1. La–Si co-doped polar o-phase HfO2 (Pca2_1) with La on 6.25% and Si on 3.12% of cation sites, compensated by vacancies on 1.56% of O sites, stress-free, one quasi-random Hf29La2SiO63 cell, single domain, axis 1 the long one and 3 along the polarization as counted from fluorite: HSE06 hybrid DFT (remark: not checked against measurements; a more distorted form of the stress-free polar phase is lower) elastic constant C44 84 GPa, elastic constant C55 66 GPa, elastic constant C66 105 GPa
2. gaseous ZrCl3, name: zirconium trichloride: ωB97M-V//ωB97X-D3(BJ) vertical ionization energy 8.09 eV
3. TiSi2 in Fddd, free-standing 1.21 nm diameter [100] nanowire, with a the shortest axis and c the longest, 39 atoms per repeat, as Ti13Si26, 300 K, current along the wire: PBEsol on rescaled r2SCAN geometries (remark: not checked against measurements; partly reconstructed from the ideal cut) ballistic conductance 5.09 G₀, ballistic conductance per cross-sectional area 0.349 ×10¹⁵ S/m², ratio to the bulk's ballistic conductance per area 0.519, ratio to the bulk's conductivity (at the same constant relaxation time) 0.173
4. gas-phase dissociation OiPr → iPr + O, parent molecule: isopropoxyl radical: PBE0-D3(BJ)//ωB97X-D3(BJ) (remark: not checked against measurements) bond dissociation energy at 0 K 3.89 eV